We ran r2SCAN+D3(BJ) on HfN$_2$O$_6$F$_2$ (P$\bar{3}$m1, trigonal) (remark: doubtful) and found that its directionally averaged hole effective mass (harmonic mean) is 2.507 m_e.
We ran r²SCAN on YTeBr (P4/nmm, tetragonal) (remark: doubtful) and found that its directionally averaged hole effective mass (harmonic mean) is 0.410 m_e.
We ran rVV10 on HfVBr$_6$ (P$\bar{3}$1m, trigonal) (remark: doubtful) and found that its directionally averaged hole effective mass (harmonic mean) is 8.903 m_e.
When CsK$_2$LaI$_6$ (R3, rhombohedral) is calculated with LDA (remark: doubtful), the directionally averaged hole effective mass (harmonic mean) is 4.894 m_e.